Q: What does DFT (r2SCAN) give for CaLaPt2Zn2 in P-3m1?
A: The nearest neighbours (Pt–Zn) is 2.55 Å, the nearest neighbours (Ca–Zn) is 3.10 Å and the nearest neighbours (La–Pt) is 3.18 Å.

Task: estimate the hybrid DFT (HSE06) result for monoclinic Li2 Ni2 O6 Pd1 in C2/m.
Answer: sizes of the largest moments within atomic spheres (Ni) 0.89 μB and sizes of the largest moments within atomic spheres (O) 0.11 μB